DFT results

## bare InP(110) surface, surface In atom (bonded to 2 P, and to F and N of the adsorbate; 0.5 Å below the adsorbate-free surface's top heavy atom) beside reacted NF3 (split into N (on In and P), 2 × F (on P) and F (on In)), areal coverage of 0.68 per square nanometer
r²SCAN ΔSCF on r²SCAN+rVV10 geometries results
remark: its lab check passed, but had no case like this; its calibration, in a metal, may not carry over; other products may be lower
binding energy Eb of the indium 3d5/2 level with respect to the vacuum level of the surface without adsorbates (calibrated to one measured line): 449.35 eV

## bare (111) surface of cubic bixbyite In2O3, surface In atom (bonded to 5 O, and to O of the adsorbate; 0.8 Å below the adsorbate-free surface's top heavy atom; one of 2 alike) beside intact adsorbed HCOOH, areal coverage of 0.56 per square nanometer
HSE06 ΔSCF on r²SCAN+rVV10 geometries results
remark: its calibration, in a metal, may not carry over; at best metastable, as a reacted form is lower; a bond of the surface opens
binding energy Eb of the indium 3d5/2 level with respect to the vacuum level of the surface without adsorbates (calibrated to one measured line): 449.07 eV

## bare InAs(110) surface, surface In atom (bonded to 3 As, and to N of the adsorbate; 0.2 Å below the adsorbate-free surface's top heavy atom) beside the adsorbed product of the step SiMe3(NMe2) → SiMe3* + NMe2*, areal coverage of 0.64 per square nanometer
HSE06 ΔSCF on r²SCAN+rVV10 geometries results
remark: its lab check passed, but had no case like this; its calibration, in a metal, may not carry over; the product may have lower forms
binding energy Eb of the indium 3d5/2 level with respect to the vacuum level of the surface without adsorbates (calibrated to one measured line): 448.62 eV

## AlN(10-10) with one OH adsorbed at each top-layer Al site and one H at each top-layer N site, In atom (in C2H6In; bonded to 2 C, and to 2 O of the surface) of the adsorbed product of the step O-H* + InMe3 → O-InMe2* + CH4, areal coverage of 1.08 per square nanometer
HSE06 ΔSCF on r²SCAN+rVV10 geometries results
remark: its lab check passed, but had no case like this; the surface is metastable, as it has a lower form; its calibration, in a metal, may not carry over; the product may have lower forms
binding energy Eb of the indium 3d5/2 level with respect to the vacuum level of the surface without adsorbates (calibrated to one measured line): 449.27 eV

## bare alpha-Al2O3 (0001), In atom (bonded to 3 Cl, and to 3 O of the surface) of intact adsorbed InCl3, areal coverage of 0.73 per square nanometer
HSE06 ΔSCF on r²SCAN+rVV10 geometries results
remark: its lab check passed, but had no case like this; its calibration, in a metal, may not carry over
binding energy Eb of the indium 3d5/2 level with respect to the vacuum level of the surface without adsorbates (calibrated to one measured line): 451.28 eV